Calculated properties

We ran DFT-PBEsol on cubic Al2RuTi (space group No. 225) (remark: doubtful: the cell is unstable against strain in DFT) and found that its c11 is 136.1 GPa, its c12 is 180.6 GPa and its c44 is 93.96 GPa.